aluminium nitride (space group P63mc, No. 186), ordered Si-for-Al substitution (1 per 8 Al sites), wurtzite-type, uncharged Al7SiN8 cell in space group P3m1, under pure shear stress along [-12-10] on (10-10), remaining stresses relaxed
functional: r2SCAN
relative change in shear-plane spacing at 1.4% shear strain: 0.0 %
relative change in shear-plane spacing at 3.5% shear strain: 0.1 %
relative change in shear-plane spacing at 7% shear strain: 0.5 %
relative change in shear-plane spacing at 10.5% shear strain: 1.1 %
relative change in shear-plane spacing at 14% shear strain: 1.8 %
relative change in shear-plane spacing at 17.5% shear strain: 2.6 %

zirconium oxide (space group P42/nmc, No. 137), tetragonal structure, in shear on (010) along [100], other stresses relaxed
functional: r2SCAN
relative change in shear-plane spacing at 1.4% shear strain: 0.0 %
relative change in shear-plane spacing at 3.5% shear strain: 0.1 %
relative change in shear-plane spacing at 7% shear strain: 0.4 %

zinc monoxide (space group P63mc, No. 186), wurtzite, (10-11)[-12-10] shear, all other stress components relaxed
functional: r2SCAN
relative change in shear-plane spacing at 31.5% shear strain: 1.2 %

elemental silicon (space group Fd-3m, No. 227), isotropic in-plane tensile strain, (100) orientation, out-of-plane lattice spacing optimized
functional: r2SCAN
ε_⊥ at biaxial strain ε_∥ = 0.8%: -0.6 %
ε_⊥ at biaxial strain ε_∥ = 2%: -1.5 %
ε_⊥ at biaxial strain ε_∥ = 4%: -3.0 %
ε_⊥ at biaxial strain ε_∥ = 6%: -4.5 %
ε_⊥ at biaxial strain ε_∥ = 8%: -6.2 %
ε_⊥ at biaxial strain ε_∥ = 10%: -8.1 %

indium monophosphide (space group F-43m, No. 216), (111)[11-2] shear test under a steady hydrostatic tensile preload of 2 GPa, otherwise free to deform, stress and strain zeroed after preloading
functional: r2SCAN
relative change in shear-plane spacing at 42% shear strain: -2.2 %
relative change in shear-plane spacing at 45.5% shear strain: -2.7 %
relative change in shear-plane spacing at 49% shear strain: -3.2 %

gallium mononitride (space group P63mc, No. 186), wurtzite, (10-10)[-12-10] shear, all other stress components relaxed
functional: r2SCAN
relative change in shear-plane spacing at 1.4% shear strain: 0.0 %
relative change in shear-plane spacing at 3.5% shear strain: 0.1 %
relative change in shear-plane spacing at 7% shear strain: 0.4 %
relative change in shear-plane spacing at 10.5% shear strain: 0.8 %
relative change in shear-plane spacing at 14% shear strain: 1.3 %
relative change in shear-plane spacing at 17.5% shear strain: 1.9 %

tungsten silicide (space group I4/mmm, No. 139), C11b-type, stress-relaxed (110)[1-11] shear, constant hydrostatic P = 8 GPa, stress and strain referenced to the unsheared crystal at P
functional: r2SCAN
relative change in shear-plane spacing at 21% shear strain: 2.9 %
relative change in shear-plane spacing at 24.5% shear strain: 3.6 %
relative change in shear-plane spacing at 28% shear strain: 4.4 %

titanium(III) nitride (space group Fm-3m, No. 225), (111)[-1-12] shear loading, all other σ_ij = 0
functional: r2SCAN
relative change in shear-plane spacing at 1.4% shear strain: 0.0 %
relative change in shear-plane spacing at 3.5% shear strain: 0.1 %
relative change in shear-plane spacing at 7% shear strain: 0.5 %
relative change in shear-plane spacing at 10.5% shear strain: 1.1 %
relative change in shear-plane spacing at 14% shear strain: 1.9 %

gallium monoarsenide (space group F-43m, No. 216), (001)[100] shear loading, all other σ_ij = 0
functional: r2SCAN
relative change in shear-plane spacing at 35% shear strain: 4.3 %

molybdenum (space group Im-3m, No. 229), (110)[1-11] shear loading, all other σ_ij = 0
functional: r2SCAN
relative change in shear-plane spacing at 18.8% shear strain: 2.9 %
relative change in shear-plane spacing at 21% shear strain: 3.5 %
relative change in shear-plane spacing at 24.5% shear strain: 4.3 %

Rh (space group Fm-3m), under a constant hydrostatic pressure of 4 GPa, in shear on (111) along [11-2], other stresses relaxed, stress and strain counted from the hydrostatic state
functional: r2SCAN
relative change in shear-plane spacing at 1.4% shear strain: 0.0 %
relative change in shear-plane spacing at 3.5% shear strain: 0.1 %
relative change in shear-plane spacing at 7% shear strain: 0.4 %
relative change in shear-plane spacing at 10.5% shear strain: 0.8 %
relative change in shear-plane spacing at 12.2% shear strain: 1.1 %
relative change in shear-plane spacing at 14% shear strain: 1.5 %

SiO2 (space group P3121), α-quartz structure, in biaxial tension in (0001), equal strains in the plane, free along its normal
functional: r2SCAN
ε_⊥ at biaxial strain ε_∥ = 6.2%: -1.7 %
ε_⊥ at biaxial strain ε_∥ = 6.5%: -2.0 %
ε_⊥ at biaxial strain ε_∥ = 7%: -2.7 %
ε_⊥ at biaxial strain ε_∥ = 8%: -4.0 %
ε_⊥ at biaxial strain ε_∥ = 10%: -6.6 %
ε_⊥ at biaxial strain ε_∥ = 12%: -9.4 %

BaTiO3 (space group P4mm), tetragonal perovskite structure, in shear on (010) along [100], other stresses relaxed
functional: r2SCAN
remark: in r2SCAN the structure is unstable, or nearly so, even before it's strained; past the peak, where the crystal may have given way
relative change in shear-plane spacing at 23.2% shear strain: 1.6 %

zirconium boride (space group P6/mmm, No. 191), AlB2-type, (10-10)[0001] shear, other stress components relaxed
functional: r2SCAN
relative change in shear-plane spacing at 1.4% shear strain: 0.0 %
relative change in shear-plane spacing at 3.5% shear strain: 0.1 %
relative change in shear-plane spacing at 7% shear strain: 0.4 %
relative change in shear-plane spacing at 10.5% shear strain: 0.8 %
relative change in shear-plane spacing at 14% shear strain: 1.4 %
relative change in shear-plane spacing at 17.5% shear strain: 2.3 %

lithium metaniobate (space group R3c, No. 161), LiNbO3-type, (01-12)[0-111] shear, other stress components relaxed
functional: r2SCAN
relative change in shear-plane spacing at 16.6% shear strain: 4.8 %
relative change in shear-plane spacing at 17.5% shear strain: 5.9 %
relative change in shear-plane spacing at 17.9% shear strain: 6.7 %
relative change in shear-plane spacing at 18.4% shear strain: 7.8 %
relative change in shear-plane spacing at 19.2% shear strain: 10.5 %
relative change in shear-plane spacing at 21% shear strain: 15.3 %

Al (space group Fm-3m), in biaxial tension in (111), equal strains in the plane, free along its normal
functional: r2SCAN
ε_⊥ at biaxial strain ε_∥ = 12%: -8.7 %
ε_⊥ at biaxial strain ε_∥ = 13%: -9.5 %
ε_⊥ at biaxial strain ε_∥ = 14%: -10.4 %

gallia (space group C2/m, No. 12), β-Ga₂O₃ prototype, setting b < c < a, β = 104°, shear in the (100)[001] slip system, other σ_ij = 0
functional: r2SCAN
relative change in shear-plane spacing at 1.4% shear strain: 0.1 %
relative change in shear-plane spacing at 3.5% shear strain: 0.3 %
relative change in shear-plane spacing at 7% shear strain: 0.8 %
relative change in shear-plane spacing at 10.5% shear strain: 1.4 %
relative change in shear-plane spacing at 14% shear strain: 2.3 %
relative change in shear-plane spacing at 17.5% shear strain: 3.3 %

moly disilicide (space group I4/mmm, No. 139), C11b crystal, shear plane (010), shear direction [100], cell otherwise free to relax
functional: r2SCAN
remark: past the first instability in r2SCAN
relative change in shear-plane spacing at 17.5% shear strain: 2.8 %
relative change in shear-plane spacing at 21% shear strain: 3.9 %
relative change in shear-plane spacing at 24.5% shear strain: 5.2 %
relative change in shear-plane spacing at 28% shear strain: 6.7 %
relative change in shear-plane spacing at 31.5% shear strain: 8.4 %
relative change in shear-plane spacing at 35% shear strain: 11.6 %

germanium (space group Fd-3m, No. 227), (111)[-1-12] shear loading, all other σ_ij = 0
functional: r2SCAN
relative change in shear-plane spacing at 21% shear strain: 1.9 %

wolfram (space group Im-3m, No. 229), relaxed (112)[-1-11] shear, constant hydrostatic P = 8 GPa, stress and strain measured from the pressurized state
functional: r2SCAN
relative change in shear-plane spacing at 1.4% shear strain: 0.0 %
relative change in shear-plane spacing at 3.5% shear strain: 0.0 %
relative change in shear-plane spacing at 7% shear strain: 0.2 %
relative change in shear-plane spacing at 10.5% shear strain: 0.5 %
relative change in shear-plane spacing at 14% shear strain: 1.0 %
relative change in shear-plane spacing at 17.5% shear strain: 1.5 %

tantalum(III) nitride (space group P-6m2, No. 187), WC-type, equibiaxial tensile strain in the (11-20) plane, relaxed along the plane normal
functional: r2SCAN
ε_⊥ at biaxial strain ε_∥ = 12%: -4.2 %
ε_⊥ at biaxial strain ε_∥ = 14%: -4.8 %
ε_⊥ at biaxial strain ε_∥ = 16%: -5.9 %

strontium titanium oxide (space group Pm-3m, No. 221), Pm-3m perovskite, shear plane (110), shear direction [001], all other stresses zero
functional: r2SCAN
remark: in r2SCAN the structure is unstable, or nearly so, even before it's strained
relative change in shear-plane spacing at 21% shear strain: 1.9 %
relative change in shear-plane spacing at 24.5% shear strain: 2.7 %
relative change in shear-plane spacing at 28% shear strain: 3.7 %
relative change in shear-plane spacing at 31.5% shear strain: 4.8 %
relative change in shear-plane spacing at 35% shear strain: 6.2 %
relative change in shear-plane spacing at 38.5% shear strain: 7.6 %

magnesium monoxide (space group Fm-3m, No. 225), (111)[1-10] shear loading, all other σ_ij = 0
functional: r2SCAN
remark: past the first instability in r2SCAN
relative change in shear-plane spacing at 17.5% shear strain: 2.4 %
relative change in shear-plane spacing at 21% shear strain: 3.4 %
relative change in shear-plane spacing at 24.5% shear strain: 4.3 %
relative change in shear-plane spacing at 26.2% shear strain: 4.8 %
relative change in shear-plane spacing at 28% shear strain: 5.3 %
relative change in shear-plane spacing at 31.5% shear strain: 6.3 %

Nb (space group Im-3m), in shear on (110) along [1-11], other stresses relaxed
functional: r2SCAN
remark: the structure may change to another form before the highest stress
relative change in shear-plane spacing at 2.4% shear strain: -1.2 %
relative change in shear-plane spacing at 3.5% shear strain: -1.3 %
relative change in shear-plane spacing at 5.2% shear strain: -1.1 %
relative change in shear-plane spacing at 7% shear strain: -0.6 %
relative change in shear-plane spacing at 10.5% shear strain: -0.1 %
relative change in shear-plane spacing at 14% shear strain: 0.4 %